Computed values

Within r2SCAN+SOC + Boltzmann transport with a constant relaxation time, Nb<sub>2</sub>CP MAX phase (crystal structure from r2SCAN) (remark: the same calculation in r2SCAN missed its lab check on Hall coefficients for a constant mean free path) is found to have an ordinary low-field Hall coefficient R<sub>H</sub> for B ∥ a at 295 K (negative for electrons) of -3.14 ×10⁻¹⁰ m³/C, a low-field ordinary Hall coefficient R<sub>H</sub> at 295 K for B ∥ c of -1.40 ×10⁻¹⁰ m³/C and an ordinary Hall coefficient R<sub>0</sub> in the weak-field limit at 295 K, averaged over directions (negative for electron-like carriers) of -2.56 ×10⁻¹⁰ m³/C. the aqueous cleavage of the Ge-F bond of [GeF5-F]²⁻ by acid hydrolysis with H3O⁺ (dissociative mechanism, 3 additional explicit waters, etchant concentration 1 mol/L) was studied in ωB97M-V/SMD//B3LYP-D4 (remark: this method missed its lab check), where its complexation free energy at 25 °C (reactant complex minus separated reactants) equals 2.8 kJ/mol, its Gibbs energy of the first transition state relative to the separated reactants (Ge-F breaks and H transfer, 25 °C) equals 64.5 kJ/mol, its G<sub>rel</sub> of the intermediate (bond cleaved without replacement, T = 25 °C, isolated reactants as zero) equals 61.4 kJ/mol, its Gibbs free energy of TS2 (Ge–O bond formation) relative to the separated reactants at 25 °C equals 67.3 kJ/mol and its Gibbs free energy of the product complex relative to the separated reactants at 25 °C equals 12.6 kJ/mol. a wurtzite Al<sub>0.67</sub>Sc<sub>0.33</sub>N(0001) film sandwiched between two Pt(111) electrodes under short-circuit boundary conditions (8 cation planes thick, ordered alloy with zigzag chains of the rarer cation, at -1% biaxial strain, fcc Pt strained to fit the film, abrupt single-domain model) was studied in LDA on r2SCAN+rVV10 geometries (remark: the same calculation in r2SCAN+rVV10 missed its lab check; includes any change in the interface's bonding), where its ΔΦ<sub>B</sub> for electrons (P away from electrode − P toward electrode) equals -0.32 eV. The etch step *NbO + *F → NbOF(g) (the Nb is an adatom, and takes F from the terrace) on Nb(110) with 0.8 F/nm² on the terrace (surface area of 1.23 nm² per cell) was studied in r2SCAN+rVV10 (remark: not checked against measurements; the open-shell product is less sure), where its effective barrier including desorption, defined as the largest rise from any state to a later state equals 5.44 eV. Within r2SCAN, an In atom (bonded to 4 O; 2.84 Å from the defect) at an O vacancy holding two H (charge +2; as one H on metal and a hydroxyl; the missing O was bonded to 2 Ga and 1 Zn; nearest metals Ga at 1.8 Å, Zn at 1.9 Å, Ga at 2.4 Å, In at 2.8 Å and Zn at 3.6 Å) in a-InGaZnO<sub>4</sub> (cooling rate 270 K/ps) (remark: such values missed their lab check, which had only other elements; a learned potential made the glass; includes a lasting rearrangement of the glass) is found to have a ¹¹⁵In quadrupole coupling C_Q (eQV_zz/h) of 199 MHz and a η<sub>Q</sub> of 0.42. Within rev-vdW-DF2 on r2SCAN+rVV10 geometries, one Mn atom on freestanding single-layer h-BN with an isolated B monovacancy (remark: the same calculation in r2SCAN+rVV10 missed its lab check) is found to have a −ΔE<sub>ads</sub> at the most stable site, relative to the free atom of 8.31 eV, an E<sub>TS</sub> (through-sheet penetration, free atom = 0) of -7.57 eV, an energy of the most strongly bound site measured from the adatom state on the pristine sheet of -8.15 eV and a relative energy of the pass-through transition state (zero: adatom on pristine sheet) of -7.41 eV. Within rev-vdW-DF2, the V_S vacancy in freestanding 1L-WS<sub>2</sub> (2H phase) at biaxial strain ε = +2% (tensile) (remark: not checked against measurements) is found to have a ΔH<sub>f</sub> for q = 0 with α-S as the reservoir of 3.27 eV, a formation energy of the neutral defect under W-rich conditions of 2.04 eV and a formation energy of the neutral defect under S-rich conditions of 3.27 eV. Hf(NEtMe)4 adsorbed on amorphous SiO2 with 4.1 F per nm² (non-dissociative adsorption, θ = 0.69 nm⁻²) was studied in ωB97M-V//r2SCAN+rVV10 (remark: not checked against measurements; one small patch, and a learned potential made the glass; the surface is metastable, as it has a lower form), where its E<sub>ads</sub> (negative for stable adsorption) equals -1.54 eV. Ti(C2H5)CpCl2 adsorbed on Al-terminated γ-TiAl(110) was studied in rev-vdW-DF2, where its Bader charge on the adsorbate (net) equals -1.86 e, its work function shift on adsorption at 1 adsorbate per 1.83 nm² equals -0.10 eV and its highest harmonic wavenumber of the adsorbate equals 3144 1/cm. the surface step CCHCH<sub>2</sub>CCCH<sub>2</sub>CHC* + O* → CCHCH<sub>2</sub>CCCHCHC* + OH* on the (211) face of iridium was studied in harmonic transition-state theory on RPBE//rev-vdW-DF2, where its log10 of the forward reaction rate per site in s⁻¹ at unit coverages and 200 °C equals 2.2, its log10 of the forward reaction rate per site in s⁻¹ at unit coverages and 300 °C equals 4.1, its log10 of the forward reaction rate per site in s⁻¹ at unit coverages and 400 °C equals 5.4 and its lg(k<sub>rev</sub>/s⁻¹) at 300 °C, site-normalised, unit coverages equals -0.4. Within B2GP-PLYP-D3(BJ)//ωB97X-D3(BJ), dissociative ionization of gaseous WOCl<sub>4</sub>(AsH<sub>3</sub>) into WCl<sub>4</sub>(AsH<sub>3</sub>) + O⁺ + 2 e⁻ by electron impact (remark: not checked against measurements) is found to have a 0 K thermochemical threshold energy of 19.76 eV. Within HSE06 (relaxed in HSE06), a-InGaZnO (In:Ga:Zn = 1:3:2) with one O atom replaced by N (O site, d(O–Ga) = 1.86, 1.87, 2.19 Å and d(O–In) = 2.30 Å in the defect-free cell) (remark: a learned potential made the glass; not checked against measurements, and a related check on crystals missed; one site in one model) is found to have an O-vacancy filling reaction energy vs. ½N<sub>2</sub> (q<sub>empty</sub> = 0, q<sub>filled</sub> = -1, E<sub>F</sub> at CBM, favorable below zero) of 0.00 eV and an O-vacancy filling reaction energy vs. ½N<sub>2</sub> (q<sub>empty</sub> = +2, q<sub>filled</sub> = -1, E<sub>F</sub> at CBM, favorable below zero) of -0.68 eV. Within PBEsol on rescaled r2SCAN geometries, a free-standing 0.4 nm thick (111) film of ZrN [Fm-3m] (3 atomic layers, both faces Zr-terminated, 300 K, current along [10-1]) (remark: not checked against measurements) is found to have a ballistic conductance per unit width at E − E<sub>F</sub> = -0.2 eV of 7.50 G₀/nm, a ballistic conductance per unit width at E − E<sub>F</sub> = -0.1 eV of 7.12 G₀/nm, a ballistic conductance per unit width at E − E<sub>F</sub> = +0.1 eV of 6.54 G₀/nm and a ballistic conductance per unit width at E − E<sub>F</sub> = +0.2 eV of 6.60 G₀/nm. An O atom (bonded to 2 Si at 1.64 Å with an angle of 131°; 3.1 Å from the defect's centre; 0.9 Å into the amorphous SiO2 from the interface at the Si face (0001) of 4H-SiC) at a regular C-C bond with added H (charge 0; spin moment 1 μB; 1.0 Å into the 4H-SiC from the interface at the Si face (0001) of 4H-SiC) in a stack of SiO<sub>2</sub>/4H-SiC (polar faces, model 4) was studied in HSE06 (remark: one small model of the interface; the passivant doesn't stay bonded at the defect; the named bond stays whole, and another breaks), where its ground-state IAO charge of O equals -0.91 e. CH<sub>3</sub>C(C)OH* → CH<sub>3</sub>C(C)O* + H* on Rh(111) was studied in optB88-vdW//rev-vdW-DF2 (remark: not checked against measurements), where its energy of reaction with all species adsorbed separately equals 0.09 eV. Cl atom transfer from adsorbed AlH<sub>2</sub>Cl to the Al-terminated Al<sub>3</sub>Ta(110) surface, leaving AlH<sub>2</sub>* was studied in r2SCAN+rVV10//rev-vdW-DF2 (remark: the same calculation in rev-vdW-DF2 missed its lab check; the top lies below the separated reactants or products), where its activation energy from the adsorbed reactant equals 0.64 eV and its transition-state level on the energy profile, with the gas-phase reactant as zero equals -1.75 eV. Within ωB97M-V//ωB97X-D3(BJ), gaseous CoOF2 (name: difluorooxocobalt) (remark: spin-contaminated; lacks the spin-orbit correction) is found to have a ΔE<sub>relax</sub> (cation, neutral geometry → cation geometry) of -0.74 eV. Within LAK on r2SCAN geometries, a Ga atom (bonded to 4 O; 2.96 Å from the defect) at interstitial H (charge -1; as H on metal; nearest metals Zn at 1.7 Å, Zn at 1.7 Å, Zn at 2.9 Å, Ga at 3.0 Å and Zn at 3.3 Å) in amorphous 1:3:6 indium-gallium-zinc oxide (remark: such values missed their lab check; a learned potential made the glass; usually not the lowest form at this charge; includes a lasting rearrangement of the glass) is found to have a gallium-71 quadrupolar coupling C_Q of -12.6 MHz. the gas-phase dissociative electron attachment e⁻ + AuCl(PH3) → AuCl⁻ + PH3 was studied in r2SCAN-D4//ωB97X-D3(BJ) (remark: not checked against measurements), where its 0 K thermochemical threshold energy equals 0.32 eV. Within HSE06, V_O defect in the interface region of a-HfO<sub>2</sub> on a-InGa<sub>3</sub>Zn<sub>2</sub>O<sub>8</sub> (a-InGa<sub>3</sub>Zn<sub>2</sub>O<sub>8</sub> side, 4.1 Å from interface 1, local coordination 1 Ga + 2 In) (remark: one site in one model; one charge is only metastable; the glass itself may hold the carrier; a nearby site is lower; a lower structure may be missing; this method missed its lab check) is found to have a trap energy E<sub>T</sub> − E<sub>V</sub> for the +2/+1 transition, with respect to the a-InGa<sub>3</sub>Zn<sub>2</sub>O<sub>8</sub> valence band of 3.19 eV, a (+2/+1) charge transition level below the CBM of amorphous InGa<sub>3</sub>Zn<sub>2</sub>O<sub>8</sub> of -0.33 eV, a trap energy E<sub>T</sub> − E<sub>V</sub> for the +2/+1 transition, with respect to the a-HfO<sub>2</sub> valence band of 2.75 eV, a (+2/+1) charge transition level below the CBM of amorphous HfO<sub>2</sub> of 2.81 eV, a trap energy E<sub>T</sub> − E<sub>V</sub> for the +2/0 transition, with respect to the a-InGa<sub>3</sub>Zn<sub>2</sub>O<sub>8</sub> valence band of 2.97 eV and a (+2/0) charge transition level below the CBM of amorphous InGa<sub>3</sub>Zn<sub>2</sub>O<sub>8</sub> of -0.11 eV. The removal of one surface atom as RuO3(g) on initially bare Ru(0001), after adsorbing 15.9 O per nm² (0.76 nm² cell) was studied in RPBE//r2SCAN+rVV10 (remark: not checked against measurements; an upper bound), where its minimum removal energy over the sites sampled, any ligands coming from the surface equals 2.89 eV. An O atom (bonded to 2 Zr at 1.91 to 2.00 Å with an angle of 160°; 4.3 Å into the amorphous ZrO2 from the electrode's outer plane) in a stack of amorphous ZrO2 between TiN(001) electrodes with 5.2 more O per nm² was studied in r2SCAN ΔSCF (remark: atoms' shifts narrowly missed their lab check; one small model of the interface; the shift's zero is unsure by a few tenths of an eV), where its oxygen 1s binding energy minus its average over the amorphous ZrO<sub>2</sub> region 3 to 5.5 Å away from the metal equals -0.51 eV. Within HSE06 on r2SCAN+rVV10 geometries, Ti-substituted Pca2₁ ZrO<sub>2</sub>, 6.25% of cation sites (epitaxially strained to the (111) plane of the polar phase at +2% biaxial strain, in its own lowest-energy orientation, single Zr<sub>30</sub>Ti<sub>2</sub>O<sub>64</sub> SQS) (remark: not checked against measurements) is found to have an energy relative to the polar o-phase (Pca2_1) film of 0.0 meV per formula unit. an isolated pair of neutral La and Ta atoms (lowest electronic state found, head-on collision, by centre-of-mass energy) was studied in scalar-relativistic MP2 (remark: not checked against measurements; lacks spin-orbit coupling, which matters here), where its classical turning point at 100 eV equals 1.247 Å and its classical turning point at 300 eV equals 1.002 Å. Within PBE0-D3(BJ)//ωB97X-D3(BJ), the reactant complex of the gas-phase reaction Ru(tmm)(CO)2 + Si(NH2)(OSiH3)3 → RuH(NHSi(OSiH3)3)(tmm)(CO)2 (singlet; second reactant: a molecular model of an amino group on oxide; surface modeled: silicon oxynitride; tmm: trimethylenemethane) (remark: not checked against measurements) is found to have an enthalpy minus the summed enthalpies of the isolated reactants, all at 298 K of -117.6 kJ/mol. La on Hf's site in HfSiO4 [I41/amd] (charge -1) was studied in r2SCAN (remark: such values missed their lab check, which had only other elements; the frozen core may make Hf's shifts 10 to 20% too large), where its average change in hafnium 4f binding energy from its perfect-crystal value for 4 atoms 3.6 Å from the defect center (initial-state approximation) equals -0.32 eV. Within r2SCAN, one N atom replacing one O atom in a-Ga<sub>2</sub>O<sub>3</sub> (q = 0, d(N–Ga) = 1.87, 1.87, 1.91 Å) (remark: a learned potential made the glass) is found to have a Bader charge on that N atom of -1.18 e. A Ti atom (bonded to 5 N at 2.03 to 2.13 Å and 1 O at 2.14 Å; bonded to the added O; 2.2 Å into the electrode from the electrode's outer plane) at interstitial O (2.3 Å into the electrode from the electrode's outer plane) in a stack of monoclinic HfO2(010) between TiN(001) electrodes with 3.7 more O per nm² was studied in r2SCAN (remark: one small model of the interface; includes a wider rearrangement of the stack; atoms move off their sites), where its Ti Bader charge (ground state) equals 1.89 e. Within r2SCAN, a freestanding 0.61 nm (110) film of NiAl [Pm-3m] (slab of 3 atomic layers, ordered N adlayer (8.6 atoms/nm²) on the top surface) (remark: the adsorbed layer is unstable against desorbing as molecules) is found to have a vertical distance of nitrogen above the slab's uppermost atom of 0.60 Å, a shortest N–Al adsorbate–substrate distance of 1.78 Å and a shortest N–Ni adsorbate–substrate distance of 1.79 Å. Within HSE06 + Boltzmann transport with a constant relaxation time, Zr<sub>5</sub>AlSn<sub>3</sub> [P6<sub>3</sub>/mcm] (crystal structure from r2SCAN) (remark: the same calculation in r2SCAN missed its lab check on Hall coefficients for a constant mean free path; so anisotropic that a polycrystal's value can lie far from the mean) is found to have an ordinary low-field Hall coefficient R<sub>H</sub> for B ∥ a at 295 K (negative for electrons) of -0.907 ×10⁻¹⁰ m³/C, a low-field ordinary Hall coefficient R<sub>H</sub> at 295 K for B ∥ c of 3.24 ×10⁻¹⁰ m³/C and an ordinary Hall coefficient R<sub>0</sub> in the weak-field limit at 295 K, averaged over directions (negative for electron-like carriers) of 0.477 ×10⁻¹⁰ m³/C. the gas-phase dissociative ionization e⁻ + AlMe2(NEtMe) → AlMe2⁺ + NEtMe + 2 e⁻ was studied in ωB97M-V//ωB97X-D3(BJ) (remark: not checked against measurements), where its 0 K thermochemical threshold energy equals 10.11 eV. Within HSE06, HfO<sub>2</sub> in the tetragonal P42/nmc phase (at the equilibrium lattice parameters) (remark: the same calculation in r2SCAN+rVV10 missed its lab check; functionals disagree widely) is found to have a mean static relative permittivity at constant strain of 81.3, an ε<sub>min</sub>^S (static, smallest principal value) of 17.1, a middle principal static relative permittivity at fixed strain of 113.3 and a highest principal static k value at fixed strain of 113.3.